Calculated properties

compound, space group, case, functional, energy relative to the unstrained cell [meV/atom], "mean in-plane stress, positive in tension [GPa]"
TiMoGeSi3, C2, "-2.25% biaxial strain in the (001) plane, other dimensions held", PET-MAD-S 1.6 (machine-learned potential), 16.91, -9.146